First-principles data

[DFT-PBE] In6P5Sb [Pm], Pb substituting for In (site 6 of 6), 1 in 12: unit-cell parameter a = 7.484 Å, unit-cell edge length b = 4.332 Å, c-axis lattice parameter = 10.56 Å, average of the 4 shortest interatomic distances from the doping site = 2.735 Å, relative change in mean atomic volume = 1.936 %
[PET-OMat-S (machine-learned potential)] OsRu3P8 [C2/m]: bulk modulus B = 193 GPa